Computed values

At the r²SCAN+rVV10 level, the reaction Hf(MeCp)2Me(OMe) → C14H19HfO* + H* (by C-H scission; Hf(MeCp)2Me(OMe) = methoxo(methyl)bis(methylcyclopentadienyl)hafnium) at a full inhibitor layer of acetic acid (bound by AcOH → C2H3O2* + ½ H2; 7.4 per nm²), less one molecule per cell, on clean W(110) (simulation cell cross-section 1.48 nm²) (remark: an unconfirmed saddle) shows a reacting C-H distance at the transition state of 1.89 Å, a reacting H-W distance at the transition state of 3.46 Å and a reacting C-W distance at the transition state of 3.55 Å.